HfZrO4 in Pc, W on Hf's site next to interstitial H, polar orthorhombic phase, Hf and Zr in alternate (001) planes, charge +1, spin 1, about C1 symmetry, nucleus: H with 1 O at 0.97 Å, 1 W at 2.41 Å and 1 Zr at 2.41 Å, part of the defect, 2.41 Å from the atom with the most spin / HSE / ¹H Fermi contact coupling: 5.68 MHz / ¹H dipolar hyperfine coupling T (A∥ = a_iso + 2T): 4.65 MHz / Voronoi spin population of the atom: 0.017 electrons / PAW-sphere s spin population of the atom: 0.003 electrons